DFT results

## InNi4 (Immm)
MACE-MPA-0 (machine-learned potential) results
remark: doubtful: it relaxed to a cell whose proportions differ from the given one's by over 8%
K0: 153 GPa

## MgHg2Zn3Se6 (Pmm2)
HSE06 hybrid DFT results
onset of the high-absorption region (α ≥ 10/μm): 2.840 eV
optical reflectivity at a wavelength of 589 nm: 22.22 %
real refractive index (589 nm): 2.760
k (589 nm): 0.239
real refractive index (193 nm): 2.613
k (193 nm): 1.699

## Na2BeSnP2 (P3m1)
N12 results
remark: without LO-TO splitting
maximum zone-center phonon frequency (no LO-TO splitting): 627 cm⁻¹

## Fe6CdSi (R-3m)
PET-OMat-S (machine-learned potential) results
heat of formation: 0.04 eV/atom

## Nb7Ni6 (R-3m), -1% uniaxial strain along [1-100]
PET-OMAD-S (machine-learned potential) results
cell volume per atom: 14.0 Å³ per atom

## Ca3OTe2 (P-3m1)
M06-SX results
cell volume per atom: 25.6 Å³ per atom

## WMo3Se3Te5 (P3m1), -1.5% (0001) biaxial strain
rev-vdW-DF2 results
cell volume per atom: 22.9 Å³ per atom

## Sr2Ge3O8 (C2/m)
PBEsol+D3 results
remark: doubtful: it includes the strain energy of another functional's geometry
heat of formation: -2.28 eV/atom

## Ru3Pt2Ni (P3m1)
GGA-PBEsol results
near-Fermi-level density of states (DOS, window half-width ≈ 0.2 eV): 1.256 states/eV per atom

## C24H14N2O2S2 (P2_1/c)
HSE06+D3 results
remark: doubtful
electron effective mass: 4.46 m0

## KCO2H (Cmcm), +1% (100) biaxial strain
r²SCANh results
optical reflectivity at a wavelength of 589 nm: 4.158 %
real refractive index (589 nm): 1.512
k (589 nm): 0.000
real refractive index (193 nm): 1.755
k (193 nm): 0.008

## Cs2LiScCl6 (Fm-3m)
TPSS results
remark: doubtful
electron effective mass: 2.82 m0